Calculated properties

r2SCAN predicts that TiNb2Rh9 [P4/mmm, #123] has a mean interband ε2 from 800 to 2500 nm of 37.
r2SCAN+rVV10 predicts that Sr2LaInO [P4/mmm, #123] has a nearest neighbours (Sr–O) of 2.56 Å, a nearest neighbours (La–O) of 2.57 Å and a nearest neighbours (La–In) of 3.62 Å.
r2SCAN predicts that ScMnCo4 [F-43m, #216] has a nearest neighbours (Co–Co) of 2.39 Å, a nearest neighbours (Mn–Co) of 2.81 Å and a nearest neighbours (Sc–Co) of 2.81 Å.
r2SCAN predicts that SrBiO2(NO3) [Cm, #8] has a distance to the next valence band of 0.43 eV.
HSE06 predicts that Ba4CaCu2O6(CO3) [Amm2, #38] (remark: Its Cu is formally divalent, but has no moment here. Opposed spins weren't tried, and may lie lower and have a far wider gap, so this state and its values may be false) has a calculated band gap of 2.11 eV.
r2SCAN+U predicts that KLi6WO6 [R-3m, #166] has a volume of 9.9 Å³/atom.
r2SCAN predicts that Sc6InS4 [Cmcm, #63] has a unscreened plasma energy of free electrons of 2.21 eV, a least unscreened plasma energy over polarisations of 1.59 eV, a plasmonic quality −ε1/ε2 at 633 nm of 0.50, a sunlight absorbed by an opaque piece of 45 %, a daylight through a 10 nm film of 45 % and a mean interband ε2 from 800 to 2500 nm of 33.
r2SCAN+rVV10 gives K2NpS3 [C2/m, #12] a mean Bader charge (K) of 0.80 e, a mean Bader charge (Np) of 2.06 e and a mean Bader charge (S) of -1.22 e.
r2SCAN gives VCoNi2 [P4/mmm, #123] a colour CIELAB (L*) of 86, a colour CIELAB (a*) of -1, a colour CIELAB (b*) of -1 and a colour CIELAB (C*) of 2.
r2SCAN+rVV10 gives Cs3Na2NpS6 [C2/m, #12] a distance to the next valence band of 0.03 eV.
r2SCAN+rVV10 predicts that Cs2AgLuCl6 [Fm-3m, #225] has a distance to the next valence band of 0.00 eV.
r2SCAN+rVV10 predicts that C11H14ClN3O2S [P-1, #2] has a mean Bader basin volume (C) of 8.7 Å³, a mean Bader basin volume (H) of 5.4 Å³, a mean Bader basin volume (O) of 18.1 Å³, a mean Bader basin volume (N) of 14.0 Å³, a mean Bader basin volume (S) of 23.6 Å³ and a mean Bader basin volume (Cl) of 31.3 Å³.